Q: What does optB88-vdW//rev-vdW-DF2 give for Rh(CH2CHCH2)3(ads) → Rh(CH2CHCH2)2(CH2CHCH)(ads) + H(ads) on Rh(111) at an O precoverage of 10.2 nm⁻² (supercell area of 1.57 nm²) (remark: the same calculation in rev-vdW-DF2 missed its lab check on clean surfaces' barriers; the clean surface was searched harder than the layer; it binds differently on the clean surface)?
A: The change in transition-state energy from the clean surface, with both energies relative to the gas is -0.20 eV.